Calculated properties

V₂Mo, film, in (110) orientation,, about 11 Å thick, with Si for the outermost V / BEEF-vdW / work function φ 4.4 eV
NaScIn₂Cl₆ [#146], Cd on the In site (site 2 of 2), 1 in 8 / HSE06 / calculated width of the largest electronic gap close to EF 1.663 eV / calculated E_LUMO − E_HOMO 1.419 eV / total spin moment ms of the cell 1 μ_B / maximum site-projected spin moment 0.513 μ_B
NbRuAu [#63], (100) surface plane, 4.6 Å film / r2SCAN / surface energy per unit area 2.1 J m⁻²
GeO₂ [#12], (001) surface plane, 15.1 Å film / HISS / VBM depth below vacuum 10.4 eV
InCl3 [C2/m] / rev-vdW-DF2 / volume 27 A^3/atom
TiPd₄ [#87], (110) surface plane, 4.4 Å film / r²SCAN+SOC / electronic density of states near the Fermi level (within about 0.2 eV) 0.962 states/eV per atom
TaMn4Ga [F-43m] / r2SCAN / electronic density of states near the Fermi level (within about 0.4 eV) 0.891 states/eV per atom / spin polarization near EF 45.13 % / maximum site-projected spin moment 1.258 μ_B
MgZnBiSbN4 [Pc] / HSE06 / average distance from Mg to its 4 nearest neighbors 2.123 angstrom / average distance from Zn to its 4 nearest neighbors 2.101 angstrom
Rb₂NaCrF₆ [#225], (110) surface plane, 5.9 Å film / HSE06 / VBM depth below vacuum 6.7 eV
Al2PSb [I-42d], As substituting for Sb, 1 in 16 / HSE06 / substitution energy -0.7 eV
AgInP₂Se₆ [#163] / r²SCAN+D3(BJ) / electron effective mass 0.21 m₀
Ta₂Ni₃ [#129], (100) surface plane, 6.3 Å film / BLYP (remark: doubtful: it includes the strain energy of another functional's geometry) / surface energy per unit area 2.5 J m⁻²